crystal & space group & system & theory & remark & formation enthalpy [eV] \\
\hline
WSSe & P-6m2 & neutral W-on-S antisite, 24-atom cell, from the pure elements & GGA-PBE & doubtful: it includes the strain energy of another functional's geometry & 6.4 \\
GeCrTe$_{3}$ & - & neutral antisite Te on the Cr sublattice in a sheet, 30-atom cell, from the pure elements & GGA-PBEsol & - & 1.1 \\
MoReS4 & - & neutral S vacancy (next to 1 Mo and 2 Re) in a sheet, 36-atom cell, from the pure elements & LDA & - & 1.1 \\
rhombohedral Cd$_{2}$SSe & R3m & neutral antisite S on the Se sublattice (site 2 of 2), 32-atom cell, from the pure elements & optB88-vdW & doubtful: it includes the strain energy of another functional's geometry & -0.4 \\
3R-CaSi$_{2}$ & - & neutral interstitial C atom, under -1.2% of biaxial strain in the (0001) plane, 48-atom cell, Si-rich & GGA-PBE & doubtful: it includes the strain energy of another functional's geometry & 2.3 \\
Sc2Ta2Al3 & Cmmm & neutral Al-on-Sc antisite, 28-atom cell, from the pure elements & optB88-vdW & doubtful: it includes the strain energy of another functional's geometry & 0.7 \\
Ta2Nb3CN4 & Cm & neutral Nb vacancy (next to 3 C and 3 N), 30-atom cell, from the pure elements & GGA-PBEsol & - & 4.4 \\
L12 LaPd$_{3}$ & Pm$\bar{3}$m & neutral vacant La site, 32-atom cell, Pd-rich & r²SCAN & doubtful & 1.9 \\
rhombohedral GeSb$_{2}$Te$_{4}$ & R$\bar{3}$m & neutral Te self-interstitial, 28-atom cell, from the pure elements & MACE-MPA-0 (machine-learned potential) & - & 1.2 \\
monoclinic HfTa$_{3}$WC$_{5}$ & Cm & neutral vacant C site (site 1 of 5), 30-atom cell, from the pure elements & GGA-PBE & - & 0.9 \\
rhombohedral Al$_{4}$Hf$_{3}$C$_{6}$ & R$\bar{3}$m & neutral vacant Hf site (site 1 of 2), 52-atom cell, from the pure elements & r²SCAN & doubtful: it includes the strain energy of another functional's geometry & 9.1 \\
hexagonal WMoS$_{2}$Se$_{2}$ & P$\bar{6}$m2 & neutral antisite W on the Se sublattice, 24-atom cell, from the pure elements & PET-OMat-S (machine-learned potential) & doubtful: it includes the strain energy of another functional's geometry & 5.2 \\